Calculated properties

hexagonal perovskite Ba5Ta4O15 by mBEEF (remark: doubtful: it includes the strain energy of another functional's geometry) => formation energy -3.28 eV/atom
Ga4PBiSb2 (space group #111) by DFT (PBEsol) => bulk modulus 54 GPa
dititanium carbide (space group #141), Ru_Ti, 1 of 16 replaced by r2SCAN meta-GGA => density of states within about 0.4 eV of the Fermi level 0.631 states/eV per atom
Co3PtPd2, (100) film, ca. 11 Å thick, in the ordered crystal's own setting, outermost Pd sites occupied by Cu by DFT (PBEsol) => density of states within about 0.2 eV of the Fermi level 1.072 states/eV per atom, spin polarisation near the Fermi level -69.95 %, largest spin moment on one atom 1.910 μB
WMo2Si6 (space group Fmmm) by DFT (PBEsol) => formation energy -0.55 eV/atom
silver aluminate (space group #122), (110) face, film thickness 5.2 Å by BLYP => ionization potential 5.54 eV
TaMo3S4Se4 (space group #6), sheet, 2 ML by rev-vdW-DF2 => density of states within about 0.2 eV of the Fermi level 0.309 states/eV per atom
RuIr (space group #187), (11-20) face, film thickness 6.8 Å by SevenNet-0 (machine-learned potential) => surface energy 2.78 J/m2
Rh4Co5 (space group I4/mmm) by MACE-MPA-0 (machine-learned potential) => volume 12.7 Å³/atom
La2PtAuGe4 (space group #2) by DFT (PBEsol) => energy of mixing from LaPtGe2 and LaAuGe2 in the Cmcm structure -4.286 meV/atom
IrRhZnSi (space group #216) by r2SCAN meta-GGA => formation energy -0.57 eV/atom
TiSnPt2Se8 (space group C2/m), neutral Se vacancy (site 4 of 4), 24-atom cell, from the pure elements by rVV10 (remark: doubtful: it relaxed to a cell whose proportions differ from the given one's by over 8%) => formation energy 0.92 eV
In5GaP3As3 (space group #6), Ga_i⁰, 24-atom supercell, elemental reference states by r2SCAN+SOC => formation energy 2.66 eV
BeCd3Te4 (space group #215) by DFT (PBEsol) => bulk modulus 45 GPa
enargite-type Cu3SbS4, Ru_Sb, 1 of 4 replaced by DFT-LDA => density of states within about 0.4 eV of the Fermi level 0.309 states/eV per atom
Rh6Zn5B (space group #71), (001) face, film thickness 12.2 Å by r2SCAN meta-GGA => density of states within about 0.2 eV of the Fermi level 0.561 states/eV per atom